Computed values

At the optB88-vdW level, the neutral Pt vacancy (next to 4 Cu and 8 Pt) in Pt<sub>6</sub>CuIn (space group No. 123) (supercell of 32 atoms) (remark: doubtful: the average over energy may be far from the value at the Fermi level itself, and can even change the other way) shows a density of states N(E) averaged over approximately E<sub>F</sub> ± 0.4 eV of 0.840 states/eV per atom.
According to HLE17, a nanosheet of ordered MoS<sub>1.5</sub>Te<sub>0.5</sub> (space group No. 12) (layer count 1) (remark: doubtful) has an electron affinity χ of 4.82 eV.
At the PBEsol level, an AgF<sub>2</sub>H(11-20) slab (space group No. 166) (d<sub>slab</sub> = 7.4 Å) shows an electron affinity χ of 4.17 eV.
At the BLYP level, the neutral As vacancy in Cs<sub>2</sub>K<sub>2</sub>HgAs<sub>2</sub> (space group No. 166) (28-atom supercell, elemental reference states) (remark: doubtful: it includes the strain energy of another functional's geometry) shows a defect formation energy of 2.58 eV.
According to mBEEF, a MnCo<sub>2</sub>(010) slab (space group No. 63) (d<sub>slab</sub> = 19.0 Å) has a density of states N(E) averaged over approximately E<sub>F</sub> ± 0.2 eV of 1.060 states/eV per atom, a spin polarization near the Fermi level of -41.44 % and a maximum local spin moment of 3.284 μB.
According to PBEsol, a neutral interstitial Li atom in MgSc<sub>6</sub>HfN<sub>8</sub> (space group No. 12) (supercell of 48 atoms) has a calculated E<sub>LUMO</sub> − E<sub>HOMO</sub> of 0.000 eV and a calculated largest gap near E<sub>F</sub> of 0.227 eV.
According to PBEsol, a β-Nb<sub>2</sub>C(10-10) slab (d<sub>slab</sub> = 20.2 Å) has a WF of 3.66 eV.
According to PBEsol, Mg<sub>4</sub>RhAu<sub>2</sub>Ag (space group No. 166) has a lowest zone-center optical phonon frequency (negative if imaginary) of 58.59 cm^-1.
According to LDA, an Y<sub>3</sub>Fe<sub>2</sub>B<sub>2</sub>N<sub>3</sub>(100) slab (space group No. 139) (d<sub>slab</sub> = 6.8 Å) has a calculated band gap of 0.00 eV.
At the PBEsol level, a Ni3Sn-type Ni<sub>3</sub>In(10-10) slab (d<sub>slab</sub> = 4.6 Å) shows a surface energy per unit area of 1.54 J/m^2.
According to GAM, RbGeH3 (space group P21/m) has an electron effective mass m* of 0.38 m_0.
At the HSE06 level, a MgLa<sub>2</sub>HfO<sub>6</sub>(11-20) slab (space group No. 148) (d<sub>slab</sub> = 8.6 Å) (remark: doubtful: the reference from which the result counts may be unsound) shows a surface energy per unit area of 1.10 J/m^2.